Simulation summary

Formula & Symmetry & System & Theory & Result \\
\hline
KTlCu₂S₂ & P4/nmm & - & r2SCAN & atomic volume 21.1 Å^3/atom \\
K₂Cr₄O₁₃ (potassium tetrachromate) & C2 & gap: HSE06, wavelength: 589, thickness: 500 & an independent-particle absorption spectrum (r2SCAN, shifted to HSE06's gap) & theoretical optical absorption edge minus bandgap 0.29 eV; spread in the absorption edge across light polarizations 0.21 eV; optical absorption coefficient α at 589 nm 0.00 per μm; photovoltaic efficiency limit for an absorber thickness of 500 nm 1.0 %; n(589 nm) 1.99; 589 nm birefringence 0.095 \\
IrTaTe₄ & C2/m & - & HSE06+D3 & ΔH_f -0.47 eV atom⁻¹ \\
RuOF₃ & Immm & - & r2SCAN & atomic volume 14.1 Å^3/atom \\